Q: What does DFT (PBEsol) give for IrMo4Al5 (P4/mmm)?
A: The N(E) within ~0.2 eV of EF is 0.614 states/eV per atom, the stiffness matrix element C11 is 364.6 GPa, the stiffness matrix element C12 is 93.37 GPa, the stiffness matrix element C13 is 140.0 GPa, the stiffness matrix element C33 is 270.9 GPa and the stiffness matrix element C44 is 90.93 GPa.